Relaxed structures from a DFT study of these cases:
- a Si dangling bond (backed by two Si and one O) with added SH near the interface of La-doped HfO2/SiO2 on Si(001)
- a Si dangling bond (backed by two Si and one O) near the interface of La-doped HfO2/SiO2 on Si(001)

They can include metastable forms and reference structures, such as a clean host or a free molecule. Learned potentials proposed many of the starting structures, and made any amorphous part.

A periodic cell (H4Hf29La4O128SSi122), relaxed in HSE06:
288
Lattice="10.8885 0 0 0 10.8885 0 -0.2157 0.2866 38.3443" pbc="T T T"
Si 7.337 1.491 0.162
Si 3.547 9.45 0.306
Si 6.41 6.524 0.374
Si 9.254 3.945 0.484
Si 1.627 6.993 0.475
Si 9.949 10.043 0.513
Si 4.244 4.3 0.578
Si 0.696 0.941 0.652
Si 5.517 2.591 1.523
Si 5.314 8.291 1.52
Si 8.013 5.466 1.742
Si 10.86 8.195 1.656
Si 8.236 0.072 1.802
Si 10.745 2.755 1.848
Si 2.504 10.893 1.804
Si 2.735 5.502 1.893
Si 4.032 1.385 2.963
Si 9.435 6.86 3.002
Si 6.719 9.569 2.958
Si 6.715 4.018 3.06
Si 1.29 4.121 3.114
Si 4.073 6.958 3.113
Si 1.243 9.503 3.179
Si 9.425 1.457 3.261
Si 2.689 2.742 4.396
Si 5.391 5.477 4.392
Si 10.786 5.505 4.407
Si 8.073 8.214 4.362
Si 5.359 10.914 4.36
Si 8.038 2.786 4.544
Si 2.656 8.204 4.503
Si 10.806 10.919 4.503
Si 1.325 1.395 5.799
Si 6.673 1.375 5.805
Si 4.005 4.137 5.757
Si 9.449 4.161 5.81
Si 1.268 6.83 5.801
Si 6.759 6.83 5.759
Si 4.026 9.589 5.794
Si 9.412 9.553 5.784
Si 5.336 2.775 7.141
Si 10.819 2.773 7.126
Si 2.638 5.466 7.133
Si 5.382 8.197 7.115
Si 10.799 8.214 7.137
Si 8.068 10.912 7.136
Si 8.104 5.509 7.17
Si 2.673 10.931 7.168
Si 3.996 1.425 8.524
Si 9.438 1.4 8.472
Si 1.282 4.121 8.497
Si 6.723 4.125 8.494
Si 4.009 6.84 8.475
Si 9.461 6.872 8.518
Si 1.287 9.564 8.504
Si 6.724 9.561 8.495
Si 10.827 0.078 9.837
Si 8.058 2.733 9.846
Si 5.364 5.49 9.85
Si 10.831 5.503 9.843
Si 5.39 10.954 9.841
Si 2.612 2.763 9.869
Si 2.651 8.183 9.853
Si 8.087 8.223 9.858
Si 9.457 4.106 11.127
Si 3.991 4.114 11.19
Si 1.309 6.817 11.247
Si 6.734 6.852 11.209
Si 4.029 9.588 11.155
Si 9.446 9.624 11.168
Si 1.266 1.425 11.261
Si 6.693 1.409 11.28
Si 8.096 5.41 12.483
Si 5.385 8.265 12.531
Si 10.807 8.262 12.485
Si 2.702 10.935 12.536
Si 5.254 2.763 12.628
Si 10.761 2.826 12.586
Si 2.667 5.402 12.614
Si 8.129 10.959 12.595
Si 9.479 6.807 13.745
Si 4.044 6.864 13.846
Si 1.293 9.621 13.838
Si 6.688 4.132 13.889
Si 6.763 9.597 13.936
Si 9.418 1.494 13.989
Si 1.29 4.04 14.048
Si 3.897 1.397 14.082
Si 0.311 0.452 15.074
Si 0.229 5.83 15.118
Si 7.928 7.897 15.08
Si 2.474 8.04 15.1
Si 5.623 5.772 15.181
Si 5.615 0.283 15.271
Si 7.76 2.607 15.311
Si 1.979 2.156 15.403
O 1.349 6.944 15.541
O 6.784 6.861 15.632
O 6.691 1.432 15.743
O 8.858 8.356 16.346
H 5.019 5.209 16.414
H -0.087 10.84 16.405
O 3.164 8.583 16.476
O 10.484 5.417 16.555
O 5.046 10.454 16.623
O 8.203 3.414 16.664
O 2.023 2.341 17.07
Si 3.791 9.768 17.36
O 2.653 10.835 17.68
Si 8.91 8.302 17.943
Si 10.517 5.621 18.136
Si 8.128 3.965 18.18
Si 1.91 1.246 18.297
O 7.237 5.31 18.35
O 9.446 9.727 18.424
O 9.884 7.095 18.54
O 7.438 7.972 18.506
O 0.367 0.804 18.595
O 9.611 4.403 18.691
O 1.106 5.591 18.783
O 4.312 9.154 18.764
O 7.491 2.803 19.076
O 5.197 6.704 19.084
Si 6.815 6.629 19.193
Si 10.307 10.671 19.421
O 2.561 1.686 19.704
Si 4.277 7.852 19.747
O 5.694 1.008 19.889
O 2.807 7.215 20.009
O 3.203 4.656 20.137
Si 2.048 5.779 20.083
O 0.322 9.57 20.245
Si 6.55 2.299 20.28
O 9.356 0.57 20.422
O 5.595 3.593 20.678
O 7.284 6.667 20.737
O 2.874 9.882 20.863
O 5.108 8.476 21.014
Hf 4.746 10.606 21.059
O 0.583 3.114 21.266
Si 4.264 4.302 21.309
O 1.057 5.68 21.389
La 9.938 7.425 21.498
Si 1.41 9.786 21.473
O 7.453 2.117 21.615
O 9.496 5.022 21.597
Hf 2.119 1.959 21.655
O 8.477 9.186 21.657
Si 0.053 4.433 21.981
Hf 8.361 0.296 22.105
O 4.897 5.579 22.066
O 1.072 0.31 22.214
O 3.915 0.925 22.341
Hf 6.783 8.317 22.327
O 6.328 10.416 22.325
O 3.468 3.404 22.378
La 7.32 4.637 22.448
O 1.083 8.558 22.421
O 7.815 6.817 23.153
O 9.616 0.587 23.544
O 0.041 4.186 23.564
O 2.639 6.828 23.703
O 10.211 7.463 23.761
O 5.286 8.142 23.824
O 1.955 1.986 23.913
Hf 4.48 6.379 23.916
O 5.794 2.506 24.098
Hf 3.992 1.754 24.218
O 7.55 9.125 24.338
O 6.163 5.121 24.423
Hf 1.151 7.895 24.441
Hf 0.456 0.823 24.521
Hf 8.639 7.496 24.976
O 1.338 9.946 24.953
O 4.165 10.808 25.03
Hf 5.866 9.729 25.287
Hf 10.721 4.325 25.526
O 0.783 6.08 25.459
O 8.996 5.504 25.577
O 10.395 2.179 25.733
Hf 6.012 3.653 25.763
O 4.175 5.908 25.86
O 4.215 2.695 26.178
O 2.232 7.97 26.297
O 9.825 8.498 26.251
O 7.725 2.987 26.407
O 4.809 8.675 26.585
Hf 2.774 9.903 26.573
O 1.918 0.893 26.743
O 6.665 10.901 26.663
O 1.521 4.048 26.801
Hf 2.315 5.979 26.784
O 7.422 7.404 26.814
O 6.319 5.046 27.324
Hf 9.181 2.003 27.443
Hf 5.396 6.864 27.354
O 9.885 4.116 27.538
Hf 8.3 5.468 27.54
Hf 3.218 1.988 27.839
O 9.693 10.934 27.753
Hf 9.018 8.81 28.014
O 4.081 10.897 27.966
O 3.792 5.987 28.296
O 1.093 6.166 28.417
O 1.741 9.581 28.441
Hf 6.162 0.356 28.547
O 9.232 6.829 28.691
O -0.126 2.164 28.801
Hf 0.691 4.083 28.801
O 7.618 1.803 28.946
O 7.421 9.615 29.038
O 5.048 2.132 29.065
O 2.526 3.398 29.144
Hf 0.366 11.084 29.162
O 5.783 7.233 29.302
O 8.023 4.675 29.43
O 10.365 9.183 29.495
O 2.285 0.944 29.591
Hf 1.159 7.763 29.716
O 3.216 8.033 29.857
Hf 3.259 10.059 29.987
Hf 6.703 3.312 30.136
Hf 4.136 6.189 30.243
O 5.267 10.22 30.159
O 5.1 4.442 30.526
Hf 6.475 8.632 30.636
O -0.045 4.659 30.655
Hf 9.096 5.911 30.811
O 2.192 5.777 30.855
O 8.12 7.637 30.911
O -0.163 7.164 31.026
O -0.084 0.557 31.163
La 3.584 2.387 31.155
O 1.499 9.273 31.211
O 6.099 2.037 31.652
O 1.19 2.924 31.744
O 7.873 4.278 31.835
Si 1.339 4.695 31.813
O 5.131 7.439 31.761
O 3.352 10.923 31.871
La 9.783 8.973 31.997
Si 0.066 1.808 32.181
O 9.462 2.359 32.314
O 7.268 9.616 32.452
O 2.937 4.313 32.587
O 9.271 6.571 32.941
Si 8.489 3.405 33.06
Hf 2.297 9.73 33.072
O 0.651 5.247 33.157
Si 6.03 1.991 33.273
Si 4.647 7.459 33.322
O 3.128 7.975 33.364
O 4.832 3.061 33.623
O 0.559 1.338 33.675
O 5.772 0.48 33.789
Si 3.981 4.468 33.81
O 4.785 5.89 33.77
O 7.387 2.571 33.897
Si 10.141 5.625 33.884
O 0.3 9.748 33.876
Si 6.499 9.896 33.856
O 9.312 4.251 34.136
O 5.537 8.586 34.101
O 3.071 10.665 34.646
Si 0.056 11.11 34.769
O 9.439 0.587 35.24
O 3.298 4.444 35.245
O 7.425 9.948 35.196
O 10.508 6.182 35.349
Si 2.622 0.403 36.033
O 2.771 2.015 36.051
O 0.999 11.025 36.08
Si 8.273 10.869 36.229
Si 2.511 3.573 36.338
O 0.966 4.061 36.315
H 6.261 8 36.387
Si 0.101 5.393 36.67
O 7.254 0.993 37.03
S 7.26 7.314 36.966
O 9.105 10.043 37.349
O 3.453 10.618 37.265
O 9.719 4.945 37.544
O 0.962 6.46 37.5
H 0.841 1.781 37.684
O 3.122 3.907 37.774
O 8.012 3.109 38.235
O 5.036 5.717 38.3
O 2.411 8.445 38.26
